Compound & Symmetry & System & Functional & E$_{g}$ (HSE06, α = 10%) [eV] \\
\hline
half-Heusler HfRhSb & - & share: 10 & HSE06 with 10% exact exchange & 1.27 \\
vanadium oxide (V$_{3}$O$_{4}$) & I4$_{1}$md, No. 109 & share: 10 & HSE06 with 10% exact exchange & 0.71 \\